Within r2SCAN+rVV10, neutral v_In in Bi1 In1 Te2 [R-3m, #166] is found to have a change of the net moment by a vacancy of 0.00 μB.

Within r2SCAN+rVV10, neutral v_Te in Ac3 Sb1 Te3 [P2_13, #198] is found to have a change of the net moment by a vacancy of 0.00 μB.

A neutral Mg vacancy in chalcopyrite MgSiP2 [I-42d] was studied in r²SCAN, where its change of the net moment by a vacancy equals 0.00 μB.

A neutral Ba vacancy in BaMgCdTe3 [Cmcm] was studied in r²SCAN, where its change of the net moment by a vacancy equals 0.00 μB.

Within r²SCAN, neutral v_O in B3 Na3 O12 Te2 [Ia-3d, #230] is found to have a change of the net moment by a vacancy of 0.00 μB.

Neutral v_Ni in Mn1 Ni1 O2 [R-3m, #166] was studied in r2SCAN+U, where its change of the net moment by a vacancy equals 0.00 μB.

Within r²SCAN, neutral Va_O in In1 Li3 O8 V2 [R3, #146] is found to have a change of the net moment by a vacancy of 0.00 μB.

Within r²SCAN, neutral v_O in Mg1 O8 Tc2 [P-3m1, #164] is found to have a change of the net moment by a vacancy of 0.00 μB.

Neutral v_Cu in Cu1 Ga3 Se5 [P1, #1] was studied in r2SCAN+rVV10, where its change of the net moment by a vacancy equals 0.00 μB.

Within r²SCAN, neutral v_O in scheelite-type SrMoO4 is found to have a change of the net moment by a vacancy of 0.00 μB.

Within r2SCAN+rVV10, neutral v_Te in Ba11 Bi4 Te5 [Cc, #9] is found to have a change of the net moment by a vacancy of 0.00 μB.

A neutral O vacancy in PbZrO4 [P21] was studied in r²SCAN, where its change of the net moment by a vacancy equals 0.00 μB.

Within r²SCAN, neutral v_C in C3 U1 Zr2 [Fddd, #70] is found to have a change of the net moment by a vacancy of 2.57 μB.

Within r²SCAN, a neutral In vacancy in InGaAs2 [P-42c] is found to have a change of the net moment by a vacancy of 1.69 μB.

A neutral Pt vacancy in Pt3In2 [P63/mmc] was studied in r²SCAN, where its change of the net moment by a vacancy equals 0.00 μB.

Within r²SCAN, a neutral Rh vacancy in Gd5Rh11 [F-43m] is found to have a change of the net moment by a vacancy of 0.77 μB.